Relaxed structures from a DFT study of C on B's site next to N on B's site in BN (P63/mmc); at the measured lattice

They can include metastable forms, forms that only their symmetry keeps from distorting, and reference structures, such as a clean host or a free molecule. Many lattices were held, and may come from another functional. Learned potentials proposed many of the starting structures, and made any amorphous part.

A supercell with the defect (82 B, 1 C and 85 N atoms, net moment 1 μB), relaxed in HSE06:
168
Lattice="-8.764 6.5056 -6.661 -8.764 6.5056 6.661 8.764 6.5056 -6.661" pbc="T T T"
N -0.013 11.595 -11.673
B -1.27 12.317 -11.654
N -1.269 13.761 -11.646
N -4.982 14.467 -8.365
B -4.983 15.912 -8.358
N -6.236 16.638 -8.393
B -6.234 9.408 -8.329
B -3.73 9.408 -8.33
B -1.225 9.408 -8.324
B 1.281 9.408 -8.287
N -4.982 10.131 -8.326
N -2.477 10.131 -8.328
N 0.027 10.131 -8.32
N 2.532 10.13 -8.281
B -4.982 11.577 -8.325
B -2.478 11.577 -8.326
B 0.026 11.577 -8.325
N -6.233 12.3 -8.326
N -3.73 12.299 -8.326
N -1.226 12.3 -8.33
B -6.231 13.747 -8.342
B -3.732 13.747 -8.34
B -1.227 13.746 -8.333
N -2.478 14.468 -8.341
B 3.783 9.403 -8.233
N 3.783 7.963 -8.13
N -5.127 16.125 -5.482
C -6.229 16.715 -5.204
N -3.777 5.121 -5.065
N -7.431 15.98 -5.074
N -6.29 5.087 -5.024
N -1.284 5.075 -5.016
N 1.228 5.077 -4.986
N 3.74 5.082 -4.977
N 6.25 5.083 -4.988
B -7.542 5.815 -4.993
B -5.024 5.822 -5.034
B -2.518 5.819 -5.015
B -0.025 5.797 -4.995
B 2.484 5.803 -4.978
B 4.993 5.807 -4.978
N -0.016 7.246 -4.989
N -7.532 7.251 -4.98
N -5.033 7.254 -4.992
N -2.516 7.256 -4.993
N 2.488 7.251 -4.975
N 4.995 7.255 -4.973
B -8.784 7.978 -4.987
B -6.282 7.971 -4.985
B -3.77 7.966 -4.993
B -1.262 7.974 -4.993
B 1.236 7.974 -4.984
B 3.741 7.979 -4.978
B 6.244 7.983 -4.981
N -8.779 9.422 -4.998
N -6.281 9.406 -4.987
N -3.768 9.402 -4.993
N -1.262 9.417 -5.004
N 1.237 9.423 -4.991
N 3.744 9.428 -4.981
B -7.526 10.137 -5.003
B -5.022 10.108 -4.969
B -2.517 10.127 -5.011
B -0.015 10.148 -5.001
B 2.49 10.149 -4.989
B -10.024 10.157 -4.998
N -10.008 11.609 -5.005
N -7.515 11.581 -5.017
N -2.521 11.569 -5.026
N -0.023 11.595 -5.007
B -8.747 12.331 -5.009
B -3.781 12.256 -4.951
B -1.283 12.313 -5.012
N -8.697 13.788 -5.015
N -1.323 13.761 -5.009
B -9.976 14.489 -5.018
B -7.406 14.5 -4.976
B -2.605 14.479 -4.973
N -9.985 15.934 -5.008
B -8.736 16.664 -5.029
N -5.02 11.535 -4.921
B -6.254 12.266 -4.941
N -6.195 13.698 -4.833
N -3.831 13.684 -4.847
N -5.003 14.25 -4.328
B 0.025 2.903 -1.661
N -1.226 3.625 -1.654
N 1.278 3.625 -1.664
B -6.233 5.069 -1.65
B -3.73 5.068 -1.65
B -1.226 5.071 -1.664
B 1.279 5.072 -1.665
N -7.485 5.793 -1.667
N -4.982 5.793 -1.659
N -2.478 5.793 -1.666
N 0.026 5.794 -1.668
B -7.486 7.239 -1.666
B -4.982 7.239 -1.662
B -2.478 7.239 -1.669
B 0.028 7.241 -1.676
N -8.738 7.963 -1.67
N -6.234 7.962 -1.662
N -3.73 7.962 -1.663
N -1.226 7.963 -1.674
N 1.279 7.963 -1.685
B -11.243 9.408 -1.687
B -8.737 9.409 -1.667
B -3.73 9.408 -1.651
B -1.226 9.409 -1.674
B 1.279 9.409 -1.705
N -12.493 10.131 -1.704
N -9.989 10.131 -1.678
N -7.485 10.132 -1.652
N -2.479 10.132 -1.656
N 0.025 10.132 -1.687
B -14.999 11.575 -1.713
B -12.494 11.576 -1.7
B -9.989 11.577 -1.673
B 0.024 11.578 -1.682
N -13.746 12.299 -1.7
N -11.241 12.3 -1.686
N -8.737 12.3 -1.651
N -1.227 12.3 -1.653
B -13.746 13.745 -1.686
B -11.241 13.745 -1.677
N -14.998 14.468 -1.677
N -12.494 14.468 -1.677
N -9.988 14.468 -1.665
B -2.48 2.902 -1.626
N -3.731 3.624 -1.617
B -6.233 9.408 -1.649
N -4.982 10.131 -1.635
B -7.484 11.578 -1.633
B -4.982 11.578 -1.605
B -2.48 11.578 -1.636
N -6.233 12.3 -1.593
N -3.73 12.3 -1.594
B -8.735 13.746 -1.643
B -6.228 13.748 -1.555
B -3.734 13.748 -1.555
B -1.229 13.747 -1.644
N -7.484 14.468 -1.608
N -2.479 14.468 -1.607
B -12.605 10.199 1.446
N -2.482 7.266 1.649
B -8.819 7.972 1.65
N -11.368 9.422 1.595
B -10.086 10.131 1.637
N -2.513 2.926 1.673
B -3.767 3.648 1.673
N -6.275 5.092 1.663
N -3.76 5.096 1.663
B -7.534 5.812 1.657
B -5.018 5.814 1.661
B -2.501 5.819 1.656
N -7.548 7.258 1.653
N -5.016 7.261 1.659
B -6.283 7.976 1.66
B -3.752 7.979 1.658
N -8.817 9.417 1.66
N -6.284 9.421 1.668
N -3.755 9.424 1.667
B -7.55 10.136 1.669
B -5.022 10.142 1.674
B -2.496 10.144 1.666
N -7.487 5.794 4.97
B -7.487 7.24 4.982
N -8.739 7.963 4.998
